Computed values

Crystal, Space group, Method, Result
rhombohedral V2CaS3, "R-3c, No. 167", DFT-r2SCAN, cell volume per atom 18.2 Å³/atom
Cs2LiYF6, Fm-3m, G0W0 with spin-orbit coupling, computed energy gap 11.58 eV
monoclinic Ti4Ba3O9, "C2, No. 5", r2SCAN+U, cell volume per atom 13.5 Å³/atom
monoclinic WSbO5, "P21, No. 4", r2SCAN+rVV10, density 7.34 g cm⁻³; decomposition energy ΔEd (compound minus competing phases) 19 meV per atom; atomization energy per atom 5.62 eV atom⁻¹